formula; symmetry; functional; remark; net magnetic moment μ [Bohr magnetons per atom]
Na3LiPt4As4S8; P1; rev-vdW-DF2; -; 0.0
Ac5Si4; Pnma; r2SCAN meta-GGA; -; 0.1
orthorhombic KRbO; Pnma; r2SCAN meta-GGA; -; 0.0
HfZrTiSi4SbSe; Cmcm; r2SCAN meta-GGA; -; 0.0
monoclinic AlMg2BaSb3; C2/m; r²SCAN+rVV10; -; 0.0
orthorhombic PbBi2Nb2O9 (lead bismuth niobate); Cmc21; r2SCAN meta-GGA; -; 0.0
HfZrCN; R3m; r2SCAN meta-GGA; -; 0.0
CrTa16Mo7O48; Cm; r²SCAN+U; -; 0.0
orthorhombic SnHgSe; Cmme; r²SCAN+rVV10; -; 0.0
monoclinic LaAs2 (lanthanum diarsenide); P21/c; r²SCAN+rVV10; -; 0.0
CdAl3SnAs5; P21; r²SCAN+rVV10; -; 0.0
rhombohedral ordered OsGe0.25Si0.75; R3; r2SCAN meta-GGA; -; 0.0
HfI4; C2/c; r²SCAN+rVV10; -; 0.0
Li4Ba3Si2N6; C2/m; r2SCAN meta-GGA; -; 0.0
CoMn4N4; I4/m; r2SCAN meta-GGA; -; 0.0
rhombohedral CdBi6Y7Pb2Te24; R3m; r²SCAN+rVV10; -; 0.0
monoclinic Sc4Cs2O7; C2/m; r²SCAN+rVV10; -; 0.0
cubic NaBiS2 (sodium bismuth sulfide); Fd-3m; r²SCAN+rVV10; -; 0.0
trigonal Sb3AsTe2; P-3m1; r²SCAN+D4; -; 0.0
triclinic GdGe39AsSe32S7; P1; r2SCAN meta-GGA; the magnetic order is undecided; 0.1
monoclinic WLaSbO6; P21/c; DFT (PBEsol); -; 0.0
orthorhombic SnSr3S; Pnma; r²SCAN+rVV10; -; 0.0
rhombohedral Cu31DyO48; R3; r²SCAN+U; 4f moments left out; 0.0
Ac3GeS2; I4/mmm; r2SCAN meta-GGA; -; 0.0
hexagonal WBeN2; P63mc; r2SCAN meta-GGA; -; 0.0
cubic MoZr3N6; Ia-3; r2SCAN meta-GGA; -; 0.0
columbite iron(II) niobate; -; r2SCAN meta-GGA; the magnetic order is undecided; 0.4
defect pyrochlore TaTlO3; -; DFT (PBEsol); -; 0.0
tetragonal YAsTe; P4/nmm; r2SCAN meta-GGA; -; 0.0
RbSr2Co5Ge5; P4/nmm; r²SCAN+rVV10; the magnetic order is undecided; 0.0
monoclinic Mg19Sb13; P2/m; r²SCAN+rVV10; -; 0.0
hexagonal Ti2Ge; P63/mmc; r2SCAN meta-GGA; -; 0.0